DFT results

crystal	space group	theory	remark	formation enthalpy [eV atom⁻¹]
HfMoO5	I4mm	LDA	doubtful: it includes the strain energy of another functional's geometry	-2.77